DFT results

With ωB97M-V//ωB97X-D3(BJ), we obtain for gaseous Mo(CO)5(PF3) (name: pentacarbonyl(trifluorophosphine)molybdenum) a C 2p character of the added electron's orbital in the geometry-optimised anion of 27 %, a P 3p character of the added electron's orbital in the geometry-optimised anion of 23 %, an O 2p character of the added electron's orbital in the geometry-optimised anion of 14 %, a Mo 4d character of the added electron's orbital in the geometry-optimised anion of 12 %, a F 2p character of the added electron's orbital in the geometry-optimised anion of 7 % and a P 3s character of the added electron's orbital in the geometry-optimised anion of 5 %.
With ωB97M-V//ωB97X-D3(BJ), we obtain for gaseous Cp (name: cyclopentadienyl radical) a C 2p character of the added electron's orbital in the geometry-optimised anion of 100 % and a r_rms of the extra electron's orbital in the relaxed anion of 1.8 angstrom.
With ωB97M-V//ωB97X-D3(BJ), we obtain for gaseous CH2C≡CH (name: propargyl radical) a C 2p character of the added electron's orbital in the geometry-optimised anion of 89 %, a C 2s character of the added electron's orbital in the geometry-optimised anion of 8 % and a r_rms of the extra electron's orbital in the relaxed anion of 1.9 angstrom.
With ωB97M-V//ωB97X-D3(BJ), we obtain for gaseous CH2NH2 (name: aminomethyl radical) (remark: the ion is at best metastable) a C 2p character of the added electron's orbital in the geometry-optimised anion of 82 %, a C 2s character of the added electron's orbital in the geometry-optimised anion of 8 %, a H 1s character of the added electron's orbital in the geometry-optimised anion of 5 % and a r_rms of the extra electron's orbital in the relaxed anion of 1.5 angstrom.
Calculations on gaseous Zr(OMe)4(CO) (name: carbonyltetramethoxozirconium) with ωB97M-V//ωB97X-D3(BJ) yield a C 2p character of the added electron's orbital in the geometry-optimised anion of 50 %, an O 2p character of the added electron's orbital in the geometry-optimised anion of 27 %, a Zr 4d character of the added electron's orbital in the geometry-optimised anion of 17 %, an excess-electron orbital weight outside the occupied free-atom shells (relaxed anion) of 4 % and a r_rms of the extra electron's orbital in the relaxed anion of 1.7 angstrom.
Calculations on gaseous iPrCp (name: isopropylcyclopentadienyl radical) with ωB97M-V//ωB97X-D3(BJ) yield a C 2p character of the added electron's orbital in the geometry-optimised anion of 98 % and a r_rms of the extra electron's orbital in the relaxed anion of 1.9 angstrom.
Calculations on gaseous Ru(PhEt)(dmbd) (name: (2,3-dimethylbutadiene)(ethylbenzene)ruthenium) with ωB97M-V//ωB97X-D3(BJ) (remark: the ion is at best metastable) yield a C 2p character of the added electron's orbital in the geometry-optimised anion of 76 %, a Ru 4d character of the added electron's orbital in the geometry-optimised anion of 13 %, an excess-electron orbital weight outside the occupied free-atom shells (relaxed anion) of 6 % and a r_rms of the extra electron's orbital in the relaxed anion of 2.3 angstrom.
With ωB97M-V//ωB97X-D3(BJ), we obtain for gaseous Mo(C4H6)(CO)3 (name: (butadiene)tricarbonylmolybdenum) a C 2p character of the added electron's orbital in the geometry-optimised anion of 53 %, a Mo 4d character of the added electron's orbital in the geometry-optimised anion of 24 %, an O 2p character of the added electron's orbital in the geometry-optimised anion of 12 %, an excess-electron orbital weight outside the occupied free-atom shells (relaxed anion) of 5 % and a r_rms of the extra electron's orbital in the relaxed anion of 2.2 angstrom.
With ωB97M-V//ωB97X-D3(BJ), we obtain for gaseous n-C3F7 (name: heptafluoropropyl radical) a C 2p character of the added electron's orbital in the geometry-optimised anion of 53 %, a F 2p character of the added electron's orbital in the geometry-optimised anion of 22 %, a C 2s character of the added electron's orbital in the geometry-optimised anion of 20 %, an excess-electron orbital weight outside the occupied free-atom shells (relaxed anion) of 6 % and a r_rms of the extra electron's orbital in the relaxed anion of 1.3 angstrom.
Calculations on gaseous EtCp (name: ethylcyclopentadienyl radical) with ωB97M-V//ωB97X-D3(BJ) yield a C 2p character of the added electron's orbital in the geometry-optimised anion of 97 % and a r_rms of the extra electron's orbital in the relaxed anion of 1.9 angstrom.
With ωB97M-V//ωB97X-D3(BJ), we obtain for gaseous thd (name: the neutral radical of the 2,2,6,6-tetramethyl-3,5-heptanedionato ligand) a C 2p character of the added electron's orbital in the geometry-optimised anion of 59 %, an O 2p character of the added electron's orbital in the geometry-optimised anion of 39 % and a r_rms of the extra electron's orbital in the relaxed anion of 1.8 angstrom.
Calculations on gaseous IrCp(cod) (name: (1,5-cyclooctadiene)(cyclopentadienyl)iridium) with ωB97M-V//ωB97X-D3(BJ) (remark: the ion is at best metastable) yield a C 2p character of the added electron's orbital in the geometry-optimised anion of 43 %, an Ir 5d character of the added electron's orbital in the geometry-optimised anion of 39 %, an Ir 6s character of the added electron's orbital in the geometry-optimised anion of 7 %, a C 2s character of the added electron's orbital in the geometry-optimised anion of 4 %, an excess-electron orbital weight outside the occupied free-atom shells (relaxed anion) of 6 % and a r_rms of the extra electron's orbital in the relaxed anion of 2.2 angstrom.